Compound & System & Theory & Remark & Isotropic ¹³C hyperfine coupling a [MHz] & Axial ¹³C hyperfine coupling b (A∥ = a + 2b) [MHz] \\
\hline
4H-CSi & sulfur at the carbon position neighboring nitrogen at the carbon position, 4H polytype, charge 0, spin 1/2, on the hexagonal site of C and the quasi-cubic site of C, about Cs symmetry, nucleus: C with 4 Si at 1.84 to 1.89 Å, 1.84 Å from the atom with the most spin & r²SCAN on HSE06 geometries & probably depends on the cell's size; rough, as it's sensitive to the k-mesh; in a test radical the isotropic part was over 25% off the all-electron value & 49.1 & 1.27 \\